compound & space group & system & method & remark & result \\
\hline
molybdenum phosphide & P$\bar{6}$m2 & Ni diffusion by exchange with a vacancy, substituting for Mo, as a complex with a vacant Mo site & r2SCAN & - & q$_{Bader}$(Ni) at the transition state 0.26 e; m_Ni at the TS 0.05 μB; saddle-point relaxation volume 1.6 Å³; nearest nickel-phosphorus distance at the transition state 2.28 Å \\
amorphous Al$_3$O$_3$N with one added Ni atom & - & for q = 0, averaged over cells with only the lowest-energy site of each counted & r2SCAN & a learned potential made the glass & QTAIM charge of Ni -0.12 e; total magnetisation 0.0 μB \\
ZrSi2 & Cmcm & Ni migration by the vacancy mechanism, on Si's site, paired with a vacancy of Si, axes c < a < b & r2SCAN & - & Bader charge of Ni in the lowest-energy configuration -1.09 e; local magnetic moment on Ni in the most stable configuration 0 μB; defect-induced volume change upon relaxation, lowest-energy state 0.1 Å³; shortest Ni-Si distance in the lowest-energy state 2.18 Å \\
Mo$_3$Al & Pm$\bar{3}$n & Ni diffusion by exchange with a vacancy, substituting for Mo, as a complex with a vacant Mo site & r2SCAN & - & Bader charge of Ni in the lowest-energy configuration -0.65 e; local magnetic moment on Ni in the most stable configuration 0 μB; defect-induced volume change upon relaxation, lowest-energy state -7.0 Å³; shortest Ni-Mo distance in the lowest-energy state 2.51 Å; shortest Ni-Al distance in the lowest-energy state 2.61 Å \\
amorphous HfSiO$_4$ with one added Ni atom & - & charge state +1, averaged over cells & r2SCAN & a learned potential made the glass & Bader charge of Ni at the transition state of migration 0.78 e; total magnetisation at the diffusion saddle point 1 μB; minimum Ni–neighbour separation at the saddle point of the migration path 1.99 Å; deformation energy of the glass at the diffusion transition state 0.71 eV \\
an extra Ni atom in amorphous SiO2 of ordinary density, built by bond switching & - & charge +1, mean over cells & r2SCAN & the glass is a bond-switching model & Ni Bader charge, initial configuration of migration 0.77 e; initial-state total magnetic moment for migration 1 μB; nearest-neighbor distance of Ni in the initial state of migration 2.01 Å; strain energy of the amorphous host at the initial state of the hop 0.59 eV \\
an extra Ni atom in amorphous LaAlO3 & - & charge +1, mean over cells' lowest sites & r2SCAN & a learned potential made the glass & QTAIM charge of Ni 0.67 e; total magnetisation 1 μB \\